| crystal | space group | case | theory | remark | result |
|---|---|---|---|---|---|
| otherwise clean (001) surface of GaAs in the β2(2×4) structure | - | reaction Al(CH3)2* → AlCH3* + CH3* (decomposition of an adsorbed fragment; the group's CH3 moves to a surface Ga atom that is two bonds from its site, and its Al atom bonds to a surface As atom that is bonded to its site) at a threefold atom at the trench's edge and the dimer atom that it bears (Ga-CH3 and As-Al(CH3)2), 2.55 nm² supercell | HSE06-D3(BJ)//r²SCAN+rVV10 | r2SCAN+rVV10 missed its lab check on barriers; the surface rearranged as it relaxed | E_a 1.12 eV; barrier for the reverse reaction 0.57 eV |
| gaseous TaO2H | - | name: hydridodioxotantalum | G0W0@ωB97X-D3(BJ)//ωB97X-D3(BJ) | not checked against measurements | E_B of occupied level 1 (numbered from the HOMO, degenerate levels grouped) 10.7 eV; E_B of occupied level 2 (numbered from the HOMO, degenerate levels grouped) 11.7 eV; E_B of occupied level 3 (numbered from the HOMO, degenerate levels grouped) 11.9 eV; E_B of occupied level 4 (numbered from the HOMO, degenerate levels grouped) 12.3 eV; E_B of occupied level 5 (numbered from the HOMO, degenerate levels grouped) 12.4 eV; E_B of occupied level 6 (numbered from the HOMO, degenerate levels grouped) 12.8 eV |
| Ca/Ti co-substituted wurtzite GaN with cation-site fractions of 8.33% Ca and 8.33% Ti | - | (0001)-oriented film at -2% epitaxial strain, biaxial, one Ga40Ca4Ti4N48 special quasirandom structure, uniform switching through the hexagonal layered (h-BN-type) phase | r²SCAN+rVV10 | this method missed its lab check; real films switch at far lower fields | intrinsic coercive field from the maximum slope of the switching path, forward 44.2 MV/cm; intrinsic coercive field from the maximum slope of the switching path, backward 44.2 MV/cm |
| monoclinic ZrO2 | P21/c, No. 14 | La_Zr-Ta_Zr complex, charge -1, spin 1/2, about C1 symmetry, nucleus: Zr with 7 O at 2.02 to 2.29 Å, 3.96 Å from the atom with the most spin | HSE06 hybrid DFT | hardly checked against measurements for such a metal; the isotropic part is numerically unsure by about 3 MHz; the isotropic part lacks core polarization | smallest-magnitude principal value of the ⁹¹Zr hyperfine tensor 3.00 MHz; A(⁹¹Zr) principal value (middle in magnitude) 4.28 MHz; ⁹¹Zr hyperfine interaction tensor eigenvalue of greatest magnitude 6.25 MHz |